Calculated properties

Calculations on SnRu3Ta2 (space group Pmmm) with r²SCAN yield a ħω_p of 4.73 eV, a square root of the mean-square Fermi velocity of 4.58 ×10⁵ m/s, a ρ_0λ product of 10.9 ×10⁻¹⁶ Ω m², a ħω_p,min of 1.88 eV, a highest plasma frequency ω_p in any direction of 5.90 eV and a figure of merit ρλ along the optimal transport axis of 6.91 ×10⁻¹⁶ Ω m².
With r²SCAN, we obtain for Mg2CaSr2 (space group P21/m) a ħω_p of 2.36 eV, a square root of the mean-square Fermi velocity of 3.42 ×10⁵ m/s, a ρ_0λ product of 34.0 ×10⁻¹⁶ Ω m², a ħω_p,min of 1.94 eV, a highest plasma frequency ω_p in any direction of 2.61 eV and a figure of merit ρλ along the optimal transport axis of 27.1 ×10⁻¹⁶ Ω m².
Calculations on Nb2Sc5C5 (space group C2/m) with r²SCAN yield a ħω_p of 2.49 eV, a square root of the mean-square Fermi velocity of 2.89 ×10⁵ m/s, a ρ_0λ product of 23.5 ×10⁻¹⁶ Ω m², a ħω_p,min of 1.88 eV, a highest plasma frequency ω_p in any direction of 3.17 eV and a figure of merit ρλ along the optimal transport axis of 15.0 ×10⁻¹⁶ Ω m².
Calculations on MgBaP (space group P4/nmm) with r2SCAN+rVV10 yield a ħω_p of 1.72 eV, a square root of the mean-square Fermi velocity of 3.38 ×10⁵ m/s, a ρ_0λ product of 59.8 ×10⁻¹⁶ Ω m², a ħω_p,min of 1.71 eV, a highest plasma frequency ω_p in any direction of 1.72 eV and a figure of merit ρλ along the optimal transport axis of 56.6 ×10⁻¹⁶ Ω m².
With r²SCAN, we obtain for PdCoTe6 (space group P-1) a ħω_p of 2.73 eV, a square root of the mean-square Fermi velocity of 3.86 ×10⁵ m/s, a ρ_0λ product of 26.9 ×10⁻¹⁶ Ω m², a ħω_p,min of 2.34 eV, a highest plasma frequency ω_p in any direction of 3.16 eV and a figure of merit ρλ along the optimal transport axis of 21.3 ×10⁻¹⁶ Ω m².
Calculations on AlSr2 (space group I4/mmm) with r²SCAN yield a ħω_p of 3.12 eV, a square root of the mean-square Fermi velocity of 5.88 ×10⁵ m/s, a ρ_0λ product of 31.6 ×10⁻¹⁶ Ω m², a ħω_p,min of 1.34 eV, a highest plasma frequency ω_p in any direction of 3.70 eV and a figure of merit ρλ along the optimal transport axis of 23.2 ×10⁻¹⁶ Ω m².
Calculations on Pt2Sr2Ba3 (space group C2/m) with r²SCAN yield a ħω_p of 1.98 eV, a square root of the mean-square Fermi velocity of 3.66 ×10⁵ m/s, a ρ_0λ product of 48.5 ×10⁻¹⁶ Ω m², a ħω_p,min of 1.70 eV, a highest plasma frequency ω_p in any direction of 2.25 eV and a figure of merit ρλ along the optimal transport axis of 38.1 ×10⁻¹⁶ Ω m².
With r²SCAN, we obtain for AuLa4N2 (space group Cmcm) a ħω_p of 1.77 eV, a square root of the mean-square Fermi velocity of 2.13 ×10⁵ m/s, a ρ_0λ product of 36.1 ×10⁻¹⁶ Ω m², a ħω_p,min of 1.16 eV, a highest plasma frequency ω_p in any direction of 2.34 eV and a figure of merit ρλ along the optimal transport axis of 20.7 ×10⁻¹⁶ Ω m².